Calculated properties

ordered CeTa1.5Nb1.5S6 [P-62m], temperature: 300
functional: Boltzmann equation in r²SCAN
remark: without scattering by spins
mean lattice thermal conductivity at 300 K by the Boltzmann equation in r2SCAN: 10.35 W/(m K)
lattice thermal conductivity in r2SCAN at 300 K in the worst direction: 3.51 W/(m K)
ratio of the lattice thermal conductivity in r2SCAN at 300 K in the best direction to that in the worst: 3.9

In5Cu2O4Cl4 [Pmmn]
functional: r²SCAN
width of the clear window above the lowest plasmon: 0.00 eV
width of the hyperbolic range of photon energy: 0.89 eV
chroma C*: 16
lightness L*: 51
redness a*: 7
yellowness b*: 14

LuPt2Ga2 [P-3m1]
functional: r²SCAN
bulk modulus: 129 GPa

AlZr3C2 MAX phase
functional: r²SCAN
bulk modulus: 150 GPa

Bi5LaO9 [Cm]
functional: HSE06
computed band gap: 2.1 eV

V2PdK2O7 [C2/c]
functional: the Bethe-Salpeter equation (on r²SCAN's bands)
binding energy of the lowest singlet exciton by the Bethe-Salpeter equation: 1.494 eV
height of the first bright exciton above the lowest singlet: 953 meV
separation of the lowest singlet from the first that isn't dark: 708 meV
total oscillator strength of the first bright exciton: 0.34 per nm³
best-polarised oscillator strength of the first bright exciton: 1.0 per nm³
height of the lowest singlet exciton above the lowest triplet: 418.5 meV

Na3Li2Cu3Ti4O12 [P-1]
functional: r²SCAN+U
density: 4.21 g/cm³
energy above competing phases: 2 meV/atom

Ru7TiO16 [Immm]
functional: r²SCAN, for the best-conducting or the mean polarisation
remark: above a zero of ε1 at 0.52 eV that is too damped to count
energy of the lowest plasmon for the best-conducting or the mean polarisation: 10.09 eV

ordered Hf0.5Ti0.5N [P6_3/mmc], (10-12) surface
functional: r²SCAN
surface energy: 1.9 J/m²

rutile MnF2 [P42/mnm]
functional: HSE06
computed least direct gap: 4.87 eV
experimental value: band gap = 9.0 eV (rutile)

Rh5Al3Mn2Be2Se16 [P2], (110) surface
functional: r²SCAN
surface energy: 0.6 J/m²

Zn4Ca2NaN4F [P2_1/m]
functional: Meep, on r²SCAN with the gap of HSE06
wire-grid extinction ratio at 193 nm: 37.3 dB
wire-grid transmittance at 193 nm: 27 %